| Formula | Case | Functional | Remark | Result |
|---|---|---|---|---|
| (CH3)3CNH2* → CH3C(CH2)(CH3)NH2* + H* on Mo(110) already carrying 10.7 × 10¹⁴ O adatoms/cm² | in-plane cell area 1.12 nm² | harmonic transition-state theory on optB88-vdW//rev-vdW-DF2 | the same calculation in rev-vdW-DF2 missed its lab check on clean surfaces' barriers; the layer has a lower arrangement that the search missed; the layer rearranges into a higher form than its reference, and a lower one may exist; any barrier to entering the layer is left out; may be too fast, as any rise to the separated fragments isn't counted | log10 of the reactive sticking probability at 300 °C, assuming no blocking by the layer -1.0 |
| OH-terminated α-cristobalite SiO2(101) bearing 4.9 single Si–OH groups per square nanometer | surface O atom (bonded to H and Si, and to Mn of the adsorbate; level with the adsorbate-free surface's top heavy atom) beside the adsorbed product of the step O-Mn(EtCp)* + H2S → O-Mn(SH)* + EtCpH (earlier: Mn(EtCp)2 binds at O-H and loses EtCp as EtCpH), surface coverage 0.61 nm⁻² | HSE06 ΔSCF on r2SCAN+rVV10 geometries | its lab check passed, but had no case like this; the product may have lower forms | EB(O 1s) (adsorbate-free surface E_vac = 0, calibrated to one experimental line) 539.12 eV; EB(O 1s) − EB(substrate O 1s) 1.17 eV |
| HfO2 in the antipolar Pbca structure, dual-substituted on the cation sublattice with 12.5% Sc and 6.25% W | stress-free, Hf26Sc4W2O64 SQS supercell, one configuration | r2SCAN+rVV10 | - | volume per cation site 32.62 Å^3 |
| bare Ru(0001) | band of the umbrella of CH3 bonded to N (mixed with the antisymmetric deformation of CH3 bonded to N; 2 modes per cell) at the reacting site before the step NMe2* → MeN=CH2* + H* (earlier: NMe2 is adsorbed alone), 1.0 nm² cell | DFT-PBEsol | not checked against measurements | integrated IR absorption intensity per cell, polarised along the surface normal 6.2 km/mol |
| CH3CN* → CH2CN* + H* on Al-precovered Al/Co-terminated CoAl(110) (14.3 Al/nm²) | in-plane cell area 0.91 nm² | rev-vdW-DF2 | not checked against measurements | ΔE of reaction with adsorbates at infinite separation -0.32 eV |
| AlN(10-10) with one NH2 on each surface Al atom and one H on each surface N atom | surface N atom (bonded to 2 H and Al, and to Mo of the adsorbate; 0.1 Å above the adsorbate-free surface's top heavy atom) beside intact adsorbed MoO2Cl2, surface coverage 1.08 nm⁻² | r2SCAN+rVV10 | - | bonded N–H distance 1.02 Å; bonded N–Al distance 1.86 Å; r(N_surf–Mo_ads) 2.41 Å |
| anatase titanium dioxide | Mn dopant on a Ti site, charge 0, spin 3/2, about D2d symmetry, nucleus: Ti with 6 O at 1.91 to 1.99 Å, 3.02 Å from the atom with the most spin, mean of 4 alike | PBEsol on HSE06 geometries | hardly checked against measurements for such a metal | ⁴⁷Ti isotropic hyperfine coupling constant -1.49 MHz; axial component of the ⁴⁷Ti hyperfine tensor, (A∥ − a_iso)/2 -0.26 MHz |
| pristine hexagonal La2O3(0001) | C atom (bonded to O and 2 C) of intact adsorbed acetylacetone (enol), surface coverage 0.83 nm⁻² | r2SCAN on r2SCAN+rVV10 geometries | at best metastable, as a reacted form is lower | ground-state Bader charge of C 0.60 e |
| SiOₓ (amorphous, x = 1.75, cell formula Si40O70) | one N2 molecule, lowest-energy site in one cell, centered 3.05 Å from the nearest atom of the pristine glass, shortest contact N–O 3.08 Å | r2SCAN on r2SCAN+rVV10 geometries | not checked against measurements; the glass is a bond-switching model | solution energy E_sol (gas-phase reference, negative = bound) -0.03 eV |
| amorphous In-Ga-Zn oxide (In:Ga:Zn = 1:3:6) | O atom (bonded to 1 Ga and 3 Zn; 2.80 Å from the defect) at an O vacancy holding one H (charge -1; as H on metal; the missing O was bonded to 1 Ga and 2 Zn; nearest metals Ga at 1.8 Å, Zn at 1.9 Å, Zn at 2.5 Å, Ga at 2.9 Å and Zn at 3.4 Å) | DFT-r2SCAN | such values missed their lab check; a learned potential made the glass; it may ionize in a larger cell; metals trap two of the electrons, and in HSE06 such forms are almost never as stable as charge +1 | C_Q(¹⁷O) 2.69 MHz; EFG asymmetry parameter η 0.86 |
| single silver adatom at the B-type step edge, with its triangular microfacet, on titanium (0001) | - | transition-state theory on RPBE with PBEsol's prefactor | the same calculation in r2SCAN+rVV10 missed its lab check on barriers; the prefactor is assumed, and may be tenfold off | step-edge exchange rate per path for adatom descent at 25 °C 4600 s⁻¹; step-edge exchange rate per path for adatom descent at 100 °C 240000 s⁻¹; step-edge exchange rate per path for adatom descent at 250 °C 2.1e+07 s⁻¹; step-edge exchange rate per path for adatom descent at 400 °C 2.5e+08 s⁻¹ |
| one F atom on free-standing graphene with a single C vacancy whose 3 rim atoms are replaced by N | - | r2SCAN+rVV10 | r2SCAN+rVV10 missed the one such barrier measured; the atom probably desorbs more easily than it passes | penetration barrier through the sheet from the landing site 3.93 eV; penetration barrier relative to the lowest-energy binding site 3.93 eV |